Computed values

| Crystal | Space group | Method | Formation energy [eV per atom] | experiment |
|---|---|---|---|---|
| U2O11P2 | #139 | DFT-r2SCAN | -2.84 | U2O11P2 (phase not stated): formation enthalpy = -4232.6 kJ/mol (298 K) |